[r²SCAN molecular dynamics] Si(100)-(2×1), with one Br on each dimer atom, one impact of a neutral 50 eV Ar atom, incident along the normal, on a line that passes 0.93 Å from Br 2.1 Å above the top and 0.70 Å from Si at the top, slab at 0 K, depths below the host's highest atom, negative above it (remark: one trajectory, not a mean): kinetic energy of the substrate at t = 24.2 fs = 13.17 eV, kinetic energy of the substrate at t = 30.1 fs = 18.95 eV, kinetic energy of the substrate at t = 47.4 fs = 19.01 eV, kinetic energy of the substrate at t = 105.5 fs = 24.54 eV, kinetic energy of the substrate at t = 183.4 fs = 16.54 eV, kinetic energy of the substrate at t = 255.1 fs = 12.26 eV